DFT results

BaGeAs2 (I-42d) / r2SCAN+D3(BJ)-ATM / formation energy per atom -0.72 eV/atom
Sn3Ge2Si7 (Cm) / rev-vdW-DF2 / electronic DOS in a window of about ±0.4 eV centered on the Fermi energy 0.114 states/eV per atom